Computed values

## LaFePS (#129)
DFT-PBEsol results
N(E) within ~0.2 eV of EF: 0.552 states/eV per atom